| crystal | space group | method | result |
|---|---|---|---|
| TiCuIn | Cmcm, #63 | r2SCAN | mean Bader basin volume V_Bader of Ti 12.6 Å³; mean Bader basin volume V_Bader of Cu 15.6 Å³; mean Bader basin volume V_Bader of In 21.0 Å³ |
| K4LiCe3Se8 | R-3m, #166 | r2SCAN+rVV10 | mean Bader basin volume V_Bader of K 21.5 Å³; mean Bader basin volume V_Bader of Li 4.4 Å³; mean Bader basin volume V_Bader of Ce 20.1 Å³; mean Bader basin volume V_Bader of Se 40.0 Å³ |
| Ca2Au3ZnSi4 | P-4m2, #115 | r2SCAN | mean Bader basin volume V_Bader of Ca 13.5 Å³; mean Bader basin volume V_Bader of Au 25.4 Å³; mean Bader basin volume V_Bader of Zn 14.6 Å³; mean Bader basin volume V_Bader of Si 16.9 Å³ |
| RbCrAs2O7 | P-1 | r2SCAN+U | mean Bader basin volume V_Bader of Rb 26.0 Å³; mean Bader basin volume V_Bader of Cr 7.7 Å³; mean Bader basin volume V_Bader of As 7.8 Å³; mean Bader basin volume V_Bader of O 15.6 Å³ |
| Rb2KPuCl6 | P2_1/c, #14 | r2SCAN+U | mean Bader basin volume V_Bader of Rb 29.8 Å³; mean Bader basin volume V_Bader of K 21.2 Å³; mean Bader basin volume V_Bader of Pu 20.4 Å³; mean Bader basin volume V_Bader of Cl 38.0 Å³ |
| La2Pd4Ge3Bi | P-4m2, #115 | r2SCAN | mean Bader basin volume V_Bader of La 22.4 Å³; mean Bader basin volume V_Bader of Pd 20.8 Å³; mean Bader basin volume V_Bader of Ge 18.7 Å³; mean Bader basin volume V_Bader of Bi 24.4 Å³ |
| MgCu6Ge2 | P4/mmm, #123 | r2SCAN | mean Bader basin volume V_Bader of Mg 6.9 Å³; mean Bader basin volume V_Bader of Cu 12.9 Å³; mean Bader basin volume V_Bader of Ge 21.4 Å³ |
| Li12UN6 | R-3, #148 | r2SCAN | mean Bader basin volume V_Bader of Li 3.4 Å³; mean Bader basin volume V_Bader of U 15.2 Å³; mean Bader basin volume V_Bader of N 24.0 Å³ |
| CeRhAl4Si2 | P4/mmm, #123 | r2SCAN | mean Bader basin volume V_Bader of Ce 21.1 Å³; mean Bader basin volume V_Bader of Rh 36.5 Å³; mean Bader basin volume V_Bader of Al 8.0 Å³; mean Bader basin volume V_Bader of Si 26.5 Å³ |
| Cr3Ni12Cu | P4/mmm, #123 | r2SCAN | mean Bader basin volume V_Bader of Cr 9.7 Å³; mean Bader basin volume V_Bader of Ni 11.2 Å³; mean Bader basin volume V_Bader of Cu 10.6 Å³ |
| Ca2Rh3PdGe4 | P-4m2, #115 | r2SCAN | mean Bader basin volume V_Bader of Ca 13.4 Å³; mean Bader basin volume V_Bader of Rh 21.3 Å³; mean Bader basin volume V_Bader of Pd 19.9 Å³; mean Bader basin volume V_Bader of Ge 17.4 Å³ |
| MgMnVF6 | P4_2nm, #102 | r2SCAN+U | mean Bader basin volume V_Bader of Mg 4.5 Å³; mean Bader basin volume V_Bader of Mn 10.0 Å³; mean Bader basin volume V_Bader of V 10.5 Å³; mean Bader basin volume V_Bader of F 14.1 Å³ |
| CaSn2As2 | R-3m, #166 | r2SCAN+rVV10 | mean Bader basin volume V_Bader of Ca 14.4 Å³; mean Bader basin volume V_Bader of Sn 25.3 Å³; mean Bader basin volume V_Bader of As 32.4 Å³ |
| SrNi5Sb3 | Cmcm | r2SCAN | mean Bader basin volume V_Bader of Sr 19.3 Å³; mean Bader basin volume V_Bader of Ni 14.1 Å³; mean Bader basin volume V_Bader of Sb 23.3 Å³ |
| K3ErSc2S6 | C2/m, #12 | r2SCAN | mean Bader basin volume V_Bader of K 20.5 Å³; mean Bader basin volume V_Bader of Er 14.8 Å³; mean Bader basin volume V_Bader of Sc 10.4 Å³; mean Bader basin volume V_Bader of S 31.4 Å³ |
| InOF | Pmmn, #59 | r2SCAN+rVV10 | mean Bader basin volume V_Bader of In 11.6 Å³; mean Bader basin volume V_Bader of O 13.0 Å³; mean Bader basin volume V_Bader of F 13.6 Å³ |
| La6Sn2Ge | Amm2, #38 | r2SCAN | mean Bader basin volume V_Bader of La 28.8 Å³; mean Bader basin volume V_Bader of Sn 42.2 Å³; mean Bader basin volume V_Bader of Ge 34.6 Å³ |
| La2NiGe3 | Pmm2, #25 | r2SCAN | mean Bader basin volume V_Bader of La 22.8 Å³; mean Bader basin volume V_Bader of Ni 18.0 Å³; mean Bader basin volume V_Bader of Ge 23.4 Å³ |
| K3InCr2Cl9 | P-3m1, #164 | r2SCAN+U+rVV10 | mean Bader basin volume V_Bader of K 23.2 Å³; mean Bader basin volume V_Bader of In 16.4 Å³; mean Bader basin volume V_Bader of Cr 11.0 Å³; mean Bader basin volume V_Bader of Cl 30.7 Å³ |
| Cs2Cu3TiF12 | P2_1/c, #14 | r2SCAN+U | mean Bader basin volume V_Bader of Cs 37.1 Å³; mean Bader basin volume V_Bader of Cu 9.2 Å³; mean Bader basin volume V_Bader of Ti 6.4 Å³; mean Bader basin volume V_Bader of F 14.6 Å³ |
| HfRhP | P21/m | r2SCAN | mean Bader basin volume V_Bader of Hf 12.6 Å³; mean Bader basin volume V_Bader of Rh 16.2 Å³; mean Bader basin volume V_Bader of P 16.1 Å³ |
| NiCo2MnTe6 | R3 | r2SCAN | mean Bader basin volume V_Bader of Ni 12.6 Å³; mean Bader basin volume V_Bader of Co 12.6 Å³; mean Bader basin volume V_Bader of Mn 12.5 Å³; mean Bader basin volume V_Bader of Te 28.8 Å³ |
| GdAgTl | P-6m2 | r2SCAN | mean Bader basin volume V_Bader of Gd 19.8 Å³; mean Bader basin volume V_Bader of Ag 24.1 Å³; mean Bader basin volume V_Bader of Tl 28.5 Å³ |
| Sr2LaRh | P4/nmm, #129 | r2SCAN | mean Bader basin volume V_Bader of Sr 49.9 Å³; mean Bader basin volume V_Bader of La 25.6 Å³; mean Bader basin volume V_Bader of Rh 33.7 Å³ |
| Ba2GaSnN | P2_1/m, #11 | r2SCAN+rVV10 | mean Bader basin volume V_Bader of Ba 29.1 Å³; mean Bader basin volume V_Bader of Ga 21.6 Å³; mean Bader basin volume V_Bader of Sn 45.6 Å³; mean Bader basin volume V_Bader of N 19.7 Å³ |
| Ca2Zn5Si3 | P4mm | r2SCAN | mean Bader basin volume V_Bader of Ca 13.8 Å³; mean Bader basin volume V_Bader of Zn 16.8 Å³; mean Bader basin volume V_Bader of Si 22.3 Å³ |
| Cs2YPaSe4 | P2/m, #10 | r2SCAN+rVV10 | mean Bader basin volume V_Bader of Cs 36.9 Å³; mean Bader basin volume V_Bader of Y 15.8 Å³; mean Bader basin volume V_Bader of Pa 23.1 Å³; mean Bader basin volume V_Bader of Se 36.7 Å³ |
| AuRhTe2 | R-3m, #166 | r2SCAN+rVV10 | mean Bader basin volume V_Bader of Au 33.7 Å³; mean Bader basin volume V_Bader of Rh 17.6 Å³; mean Bader basin volume V_Bader of Te 27.4 Å³ |
| Sr2AcUS6 | P2_1/c, #14 | r2SCAN+rVV10 | mean Bader basin volume V_Bader of Sr 19.7 Å³; mean Bader basin volume V_Bader of Ac 24.4 Å³; mean Bader basin volume V_Bader of U 18.2 Å³; mean Bader basin volume V_Bader of S 32.5 Å³ |
| MnCl4 | P2/c, #13 | r2SCAN+U+rVV10 | mean Bader basin volume V_Bader of Mn 8.4 Å³; mean Bader basin volume V_Bader of Cl 26.5 Å³ |
| Dy2Co2Al | Immm, #71 | r2SCAN | mean Bader basin volume V_Bader of Dy 17.4 Å³; mean Bader basin volume V_Bader of Co 20.7 Å³; mean Bader basin volume V_Bader of Al 16.2 Å³ |
| Ba3CaPd8 | R3m, #160 | r2SCAN | mean Bader basin volume V_Bader of Ba 23.0 Å³; mean Bader basin volume V_Bader of Ca 14.0 Å³; mean Bader basin volume V_Bader of Pd 20.9 Å³ |